Ni6GaAl5 (space group Cmmm) was studied in HSE06 (remark: doubtful: it includes the strain energy of another functional's geometry), where its enthalpy of formation equals -0.7 eV atom⁻¹.
Mn<sub>5</sub>Rh (space group #38) was studied in WC (remark: doubtful: it includes the strain energy of another functional's geometry), where its enthalpy of formation equals 0.0 eV atom⁻¹.